We ran DFT (LDA) on Cs2AgTlCl5F [I4mm] (remark: doubtful: it includes the strain energy of another functional's geometry) and found that its Cs₂AgTlF₆–Cs₂AgTlCl₆ mixing energy (Fm3̄m endmembers as reference) is 17.48 meV atom⁻¹.